DFT results

crystal  symmetry  case  theory  result
AgCdMgSc3  I4/mmm  -  DFT (PBEsol)  volume 20.9 Å³ per atom
BaGeRhSr  R3m  Ca_{Sr}, sublattice concentration 1/7  SG4  density of states within about 0.4 eV of the Fermi level 0.915 states/eV per atom